DFT results

Calculations on a suspended 2.04 nm diameter [100]-oriented nanowire of tantalum (space group Im3̄m) (60 atoms per repeat) with r2SCAN yield a share of the bulk's bonds lost in the ideal cut (bonds of up to 3.44 Å) of 14 % and a share of undercoordinated atoms in the ideal cut of 47 %.

With r2SCAN, we obtain for a suspended 0.59 nm diameter [21̄1̄0]-oriented nanowire of tantalum disilicide (space group P6₂22) (9 atoms per repeat, as Ta3Si6) a share of the bulk's bonds lost in the ideal cut (bonds of up to 3.13 Å) of 40 % and a share of undercoordinated atoms in the ideal cut of 100 %.

With r2SCAN, we obtain for a suspended 2.15 nm diameter [110]-oriented nanowire of iridium (space group Fm3̄m) (69 atoms per repeat) a share of the bulk's bonds lost in the ideal cut (bonds of up to 3.27 Å) of 11 % and a share of undercoordinated atoms in the ideal cut of 38 %.

With r2SCAN, we obtain for a free-standing 1.32 nm diameter [100] nanowire of ZrSi2 (space group Cmcm) (30 atoms per repeat, as Zr10Si20) a share of the bulk's bonds lost in the ideal cut (bonds of up to 3.27 Å) of 20 % and a share of undercoordinated atoms in the ideal cut of 57 %.

Calculations on a suspended 1 nm diameter [100]-oriented nanowire of cobalt (space group Fm3̄m) (26 atoms per repeat) with PBEsol yield a share of the bulk's bonds lost in the ideal cut (bonds of up to 2.94 Å) of 24 % and a share of undercoordinated atoms in the ideal cut of 69 %.

With r2SCAN, we obtain for a suspended 0.74 nm diameter [21̄1̄0]-oriented nanowire of rhenium (space group P6₃/mmc) (8 atoms per repeat) a share of the bulk's bonds lost in the ideal cut (bonds of up to 3.29 Å) of 33 % and a share of undercoordinated atoms in the ideal cut of 88 %.